* rhombohedral NaGa2GeAs2P in R3m, temperature: 300: Boltzmann equation in PET-MAD, on a structure that the potential relaxed and DFT didn't MLIP-BTE ⟨κ_lat⟩ at 300 K 5.76 W/mK, lattice contribution to the thermal conductivity at 300 K, maximum over all directions (Boltzmann transport, machine-learnt potential) 7.89 W/mK, MLIP-BTE phonon thermal conductivity at 300 K, minimised over all directions 1.48 W/mK, κph anisotropy ratio (max/min, 300 K, MLFF + BTE) 5.33, direction-averaged LTC in the isotopically pure limit at 300 K (MLP-based phonon BTE) 5.86 W/mK, mode-averaged relative phonon linewidth ⟨Γ/ω⟩ (MLFF + BTE, 300 K) 1.26 %
* orthorhombic MgGaSbSe in Pmm2: r2SCAN+rVV10 total magnetic moment per atom 0.00 μB per atom
* hexagonal Ca5MgZn8O2N8 in P6_3mc: r2SCAN meta-GGA total magnetic moment per atom 0.00 μB per atom
* tetragonal Zr5PtPb2 in I4/mcm: r2SCAN meta-GGA formation energy -0.54 eV/atom